Simulation summary

the surface reaction RhF6(ads) + SiH3(ads) → RhF5(ads) + SiH3F(ads) on the Si-terminated (011) surface of MnP-type RhSi (lattice parameters b < a < c) was studied in rev-vdW-DF2 (remark: this method missed its lab check; only an estimate, as no saddle converged), where its activation barrier from the separately adsorbed reactants equals 0.73 eV.

gaseous Pb(NMe2)3 was studied in ωB97M-V//PBE0-D3(BJ), where its ground-state spin multiplicity equals 2.

C trapped at a vacancy in Ti (space group P63/mmc) (C next to 6 Ti) was studied in r2SCAN meta-GGA (remark: not checked against measurements; a site further from the vacancy may bind it more), where its binding energy of interstitial C to the vacancy (positive if they attract, without zero-point energy) equals -0.02 eV and its binding energy of interstitial C to the vacancy (positive if they attract, with zero-point energy) equals -0.02 eV.

The etch step (*N)2(*NH)Si(OH) + HCl(g) → (*N)2SiCl(OH)···*NH2 (HCl adding across the Si-N back bond (to *NH)) on β-Si3N4(0001) with 6.0 × 10¹⁴ NH2/cm² and 6.0 × 10¹⁴ NH/cm² (in-plane cell area of 1.50 nm²) was studied in HSE06-D3(BJ)//r2SCAN+rVV10 (remark: not checked against measurements), where its adsorption energy before reaction (negative if bound) equals -0.59 eV.

Within r2SCAN meta-GGA, a vacancy of O next to interstitial H in rhombohedral LaAlO3 (space group R-3c) (charge +1, C2 symmetry) (remark: the H fills the vacancy) is found to have a mean distance from H to 2 Al neighbours (for the defect's H, 80-site cell, one k-point) of 1.999 Å and a net spin moment of 0 μB.

gaseous ClOF (name: fluorooxochlorine) was studied in binary-encounter-Bethe (BEB) theory on Hartree-Fock orbitals with an ωB97M-V threshold (remark: not checked against measurements), where its total electron-impact ionization cross section at 12 eV equals 0.0913 Å², its total electron-impact ionization cross section at 15 eV equals 0.356 Å², its total electron-impact ionization cross section at 20 eV equals 0.982 Å², its total electron-impact ionization cross section at 30 eV equals 2.51 Å², its total electron-impact ionization cross section at 50 eV equals 4.17 Å² and its total electron-impact ionization cross section at 70 eV equals 4.83 Å².

Within HSE06 (partly with r2SCAN force constants) + T-matrix and Boltzmann transport, the Pb(Al) defect in alpha-Al2O3 (q = +1, defect density 1×10²⁰ cm⁻³, without phonon-carrier scattering, orientational average) (remark: the same calculation in r2SCAN missed its lab check on dopants that give free carriers; the defect's scattering is probably a little low; may not be converged in the phonon mesh) is found to have a lattice thermal conductivity at 300 K (free paths limited by boundaries to 20 nm) of 10.6 W/(m K), a lattice thermal conductivity at 300 K (free paths limited by boundaries to 100 nm) of 15.6 W/(m K) and a lattice thermal conductivity at 300 K (free paths limited by boundaries to 1000 nm) of 20.8 W/(m K).

the gas-phase reaction [Hf(nPr)4]2 → 2 Hf(nPr)4 was studied in PBE0-D3(BJ) (remark: not checked against measurements), where its dissociation enthalpy at 298 K equals 51.9 kJ/mol and its reaction entropy at 298 K and 1 bar equals 245 J/(mol K).